r2SCAN gives ordered Zr0.25Ti0.75 (Cmcm) a formation energy of 0.07 eV/atom.
r²SCAN+U+rVV10 gives Fe2OsCl8 (P1) a formation energy of -0.91 eV/atom.
r2SCAN predicts that Sc3ZnIn2 (P4/mmm) has a formation energy of -0.50 eV/atom.
r2SCAN predicts that Ce8TaS17 (C2/m) has a formation energy of -2.04 eV/atom.
r2SCAN gives La2Pt4Zn3Ga (P-4m2) a formation energy of -0.92 eV/atom.
r²SCAN+U gives CoCmO3 (R-3c) a formation energy of -2.40 eV/atom.
r2SCAN gives LaRuSn (Pnma) a formation energy of -0.58 eV/atom.
r²SCAN+rVV10 gives C20H12F4N2 (P21/c) a formation energy of -0.18 eV/atom.
r2SCAN gives Hf2TiNiPd3As4 (Pm) a formation energy of -0.80 eV/atom.
r²SCAN+rVV10 gives CsRb2AlS3 (C2/m) a formation energy of -1.50 eV/atom.
r²SCAN+rVV10 gives SbBr11 (P-1) a formation energy of -0.21 eV/atom.
r2SCAN predicts that CoNi4Cu (P4/mmm) has a formation energy of 0.03 eV/atom.
r²SCAN+rVV10 gives C15H20Cl2N2Ru (P-1) a formation energy of -0.13 eV/atom.
r²SCAN+U+rVV10 predicts that KTi2Br7 (P21/m) has a formation energy of -1.54 eV/atom.
r²SCAN+rVV10 predicts that Cs4CaBr6 (R-3c) has a formation energy of -2.15 eV/atom.
r²SCAN+U predicts that RbCeMgCl6 (P-31c) has a formation energy of -2.41 eV/atom.